Computed values

* α-cristobalite SiO2(101) with a trimethylsiloxy grafting density of 2.4 nm⁻² and 2.4 OH groups per nm², band of the C-H stretch of CH3 bonded to Si (one mode per cell) at the reacting site after the step O-H* + HfCl4 → O-HfCl3* + HCl, 1.6 nm² supercell: PBEsol (remark: such values missed their lab check in r2SCAN+rVV10; one of several forms of this termination; the product may have lower forms) harmonic wavenumber 3014 cm-1